Calculated properties

At the DFT (r2SCAN) level, a tungsten interstitial defect (W_i) in Zn4SeS3 (No. 215) (an ordered alloy) shows a distance between W and its nearest neighbor S in the +3 charge state of 2.60 Å, a distance between W and its nearest neighbor S in the +2 charge state of 2.64 Å, a distance between W and its nearest neighbor Zn in the +1 charge state of 2.60 Å, a distance between W and its nearest neighbor S in the 0 charge state of 2.38 Å and a distance between W and its nearest neighbor S in the -1 charge state of 2.44 Å.
According to r2SCAN+rVV10, interstitial W in galena (PbS) (Fm-3m) (remark: this charge state isn't settled) has a distance between W and its nearest neighbor S in the +6 charge state of 2.23 Å, a distance between W and its nearest neighbor S in the +5 charge state of 2.27 Å, a distance between W and its nearest neighbor S in the +4 charge state of 2.31 Å, a distance between W and its nearest neighbor S in the +3 charge state of 2.29 Å and a distance between W and its nearest neighbor S in the +1 charge state of 2.28 Å.